At the harmonic transition-state theory on optB88-vdW//rev-vdW-DF2 level, CH₃OH(ads) → CH₃O(ads) + H(ads) on Ir(211) at a CO precoverage of 9.1 nm⁻² (surface cell area 1.09 nm²) (remark: the same calculation in rev-vdW-DF2 missed its lab check on clean surfaces' barriers; any barrier to entering the layer is left out) shows a log10(sr) at 300 °C, with sr the reactive sticking coefficient without blocking by the layer of -4.2.
At the harmonic transition-state theory on r2SCAN+rVV10//rev-vdW-DF2 level, MoOCl₄* → MoOCl₃* + Cl* on Mo(321) precovered with 7.2 Cl/nm² (surface cell area 1.11 nm²) (remark: the same calculation in rev-vdW-DF2 missed its lab check on clean surfaces' barriers; the saddle has no imaginary mode on a rigid slab; the layer rearranges into a higher form than its reference, and a lower one may exist; any barrier to entering the layer is left out; may be too fast, as any rise to the separated fragments isn't counted) shows a log10(sr) at 300 °C, with sr the reactive sticking coefficient without blocking by the layer of 0.0.
According to harmonic transition-state theory on rev-vdW-DF2, the reaction Ru(cod)(CO)3* → Ru(CO)3* + cod* on Ru(0001) precovered with 7.5 CO per nm² (1.59 nm² cell, cod: 1,5-cyclooctadiene) (remark: this method missed its lab check on clean surfaces' barriers; only an estimate, as no saddle converged; may be too fast, as any rise to the separated fragments isn't counted) has a log10(sr) at 300 °C, with sr the reactive sticking coefficient without blocking by the layer of 0.0.
According to harmonic transition-state theory on optB88-vdW//rev-vdW-DF2, CH₃OH(a) → CH₂OH(a) + H(a) on Rh(211) precovered with 1.7 hexafluoroacetylacetonato ligands/nm² (1.78 nm² cell, hfac: hexafluoroacetylacetonate) (remark: the same calculation in rev-vdW-DF2 missed its lab check on clean surfaces' barriers; the layer has a lower arrangement that the search missed; the layer rearranges into a higher form than its reference, and a lower one may exist; the search may have missed a lower arrangement of the layer; any barrier to entering the layer is left out) has a log10(sr) at 300 °C, with sr the reactive sticking coefficient without blocking by the layer of 0.0.
According to harmonic transition-state theory on r2SCAN+rVV10//rev-vdW-DF2, Co(CH₂CHCH₂)(CO)₃* → Co(CO)₃* + CH₂CHCH₂* on the (100) face of CoSi, Co/Si-terminated, with 15.4 H nm⁻² preadsorbed (surface cell area 1.56 nm²) (remark: the same calculation in rev-vdW-DF2 missed its lab check on clean surfaces' barriers; DFT didn't follow the whole path; the slab's lower magnetic state isn't used; may be too fast, as any rise to the separated fragments isn't counted) has a log10(sr) at 300 °C, with sr the reactive sticking coefficient without blocking by the layer of -4.0.